Simulation summary

compound & symmetry & system & method & remark & result \\
\hline
Ti4Nb4Rh & I4/mmm & V substituting for Nb, 1 in 12 & SOGGA & doubtful: it includes the strain energy of another functional's geometry & energy of substitution 0.11 eV \\
Al$_{12}$GaZn$_{11}$Hf$_{8}$ & Fmmm & - & optB88-vdW & doubtful: the average over energy may be far from the value at the Fermi level itself, and can even change the other way & N(E) within ~0.4 eV of E$_{F}$ 0.277 states/eV per atom \\
Ga$_{2}$ZnSiAs$_{4}$ & I-42m & - & r2SCAN meta-GGA & - & E$_{f}$ -0.37 eV atom⁻¹ \\
(10-10)-oriented Y$_{3}$PSe$_{2}$ surface & P-3m1 & d$_{slab}$ = 13.8 Å & rev-vdW-DF2 & - & WF 3.63 eV \\
AlPSiS & P3m1 & sheet, 2 layers & HSE06+D3 & - & cleaving energy 0.25 J m⁻² \\
(1 0 1)-oriented Zn$_{4}$CuHf$_{5}$ surface & P4/mmm & d$_{slab}$ = 9.5 Å & r2SCAN+SOC & - & WF 4.06 eV \\
CoGeTe & Pbca & - & r2SCAN+rVV10 & - & cell volume per atom 17.5 A^3/atom \\
(0 1 0)-oriented HfCu$_{2}$Tl$_{2}$Se$_{4}$ surface & C2/m & d$_{slab}$ = 7.7 Å & r2SCAN meta-GGA & - & calculated minimum vertical band gap 1.371 eV \\
(1 0 0)-oriented SnHf$_{8}$ surface & I4/mmm & d$_{slab}$ = 4.7 Å & HSE06 hybrid DFT & doubtful: it includes the strain energy of another functional's geometry & surface formation energy 2.05 J m⁻² \\
MgY4In3 & I4/mmm & (100) surface, 10.5 Å film & r2SCAN meta-GGA & - & surface formation energy 0.99 J m⁻² \\
NiHfGe & Pnma & - & HSE06 hybrid DFT & - & N(E) within ~0.4 eV of E$_{F}$ 0.167 states/eV per atom \\
Pu$_{2}$O$_{2}$ICl & P4mm & - & PBEsol+U & doubtful & N(E) within ~0.4 eV of E$_{F}$ 0.438 states/eV per atom; spin polarization near the Fermi level 100 % \\
(11-20)-oriented IrRu surface & P-6m2 & d$_{slab}$ = 5.4 Å & r2SCAN meta-GGA & - & surface formation energy 3.45 J m⁻² \\
(11-20)-oriented Al$_{2}$Ga$_{3}$PSb$_{4}$ surface & R3m & d$_{slab}$ = 8.5 Å & r2SCAN meta-GGA & - & surface formation energy 0.55 J m⁻² \\
RuFeHfSr$_{3}$O$_{9}$ & P3m1 & - & SCAN+rVV10 & - & magnetization M 0.51 μ_B/atom \\
TiCdN$_{2}$ & Pna2$_{1}$ & - & AM05 & doubtful: it includes the strain energy of another functional's geometry & E$_{f}$ -0.67 eV atom⁻¹ \\
Mo$_{3}$W$_{2}$Ta$_{2}$P$_{7}$ & P3m1 & neutral molybdenum-on-phosphorus antisite (Mo$_\text{P}$) (site 4 of 7), 56-atom cell, chemical potentials of the pure elements & r2SCAN meta-GGA & - & defect formation energy 5.08 eV \\
MAX-phase niobium gallium carbide & - & aluminum dopant on a gallium site (Al$_\text{Ga}$), substitution level 1/8 & TM & - & N(E) within ~0.4 eV of E$_{F}$ 0.392 states/eV per atom \\
Cs$_{2}$GeBr$_{5}$I & I4mm & - & DFT-LDA & - & electron effective mass m* 0.31 m0 \\
Al$_{2}$ZnW & I-4m2 & - & vdW-DF3-opt1 & - & N(E) within ~0.4 eV of E$_{F}$ 0.175 states/eV per atom \\
(0 1 0)-oriented Sc$_{5}$S$_{6}$ surface & C2/m & d$_{slab}$ = 5.4 Å & vdW-DF3-opt2 & - & WF 3.78 eV \\
Nb$_{2}$AsP & C2 & tantalum dopant on a niobium site (Ta$_\text{Nb}$) (site 5 of 5), substitution level 1/16 & optB86b-vdW & doubtful: the k-points may have missed a band edge, or a crossing of bands & calculated gap between the highest occupied and lowest unoccupied levels 0.085 eV \\
Cu$_{2}$Ti$_{3}$ & I4/mmm & - & DFT-LDA & doubtful: it includes the strain energy of another functional's geometry & E$_{f}$ -0.08 eV atom⁻¹ \\
Al$_{5}$As$_{2}$Sb$_{3}$ & R3m & - & PET-OMAD-S (machine-learned potential) & - & E$_{f}$ -0.21 eV atom⁻¹ \\